DFT results

According to DFT (r2SCAN), tetragonal Hf3Si2 (space group P4/mbm, no. 127) has a density of states within about 0.2 eV of the Fermi level of 0.631 states/eV per atom, a shear modulus (Hill average) of 105.8 GPa, a Young's modulus (Hill average) of 256.8 GPa, an elastic constant C11 of 315.9 GPa, an elastic constant C12 of 60.47 GPa and an elastic constant C13 of 98.23 GPa.
According to DFT (LDA), Pt3Zn4 (space group R-3m) has a density of states within about 0.2 eV of the Fermi level of 0.354 states/eV per atom.
At the DFT-PBEsol level, orthorhombic AgAu2In (space group Cmc21, no. 36) shows a density of states within about 0.2 eV of the Fermi level of 0.296 states/eV per atom.
At the revTPSS level, cubic HgSnBi2 (space group Fm-3m, no. 225) (pressurized to 3 GPa) (remark: doubtful) shows a density of states within about 0.2 eV of the Fermi level of 0.637 states/eV per atom and a mean Fermi velocity of 8.529 10⁵ m/s.
According to DFT (LDA), tetragonal Ti2Ir2In (space group P4/mbm, no. 127) has a density of states within about 0.2 eV of the Fermi level of 0.690 states/eV per atom.
At the DFT (LDA) level, tetragonal MoRh3Al2 (space group P4/mmm, no. 123) (-0.75% [001] uniaxial strain) (remark: doubtful: the average over energy may be far from the value at the Fermi level itself, and can even change the other way) shows a density of states within about 0.2 eV of the Fermi level of 0.380 states/eV per atom.
According to DFT (r2SCAN), hexagonal SrAu3Ga2 (space group P6/mmm, no. 191) has a density of states within about 0.2 eV of the Fermi level of 0.424 states/eV per atom, a shear modulus (Hill average) of 28.64 GPa, a Young's modulus (Hill average) of 77.32 GPa, an elastic constant C11 of 108.5 GPa, an elastic constant C12 of 58.34 GPa and an elastic constant C13 of 75.93 GPa.
At the DFT (r2SCAN) level, rhombohedral Hf3Zr3N2 (space group R32, no. 155) (pressurized to 9 GPa) shows a density of states within about 0.2 eV of the Fermi level of 0.691 states/eV per atom.